First-principles data

The Au(Nb) defect in N₃Nb₄ [I4/mmm] (most stable of the symmetry-inequivalent sites, chemical-potential limits from the pure elements or the onset of spontaneous vacancies, other compounds neglected) was studied in r²SCAN (remark: not checked against measurements), where its defect formation energy of dissolved Au, Nb-rich chemical potentials, bulk Au reference equals 3.52 eV and its defect formation energy of dissolved Au, N-rich chemical potentials, bulk Au reference equals 1.89 eV.
Interstitial Ir in TiC [Fm-3m] was studied in RPBE on r²SCAN geometries (remark: not checked against measurements; it pushes an atom of C off its site), where its solution energy of Ir relative to bulk Ir equals 7.30 eV.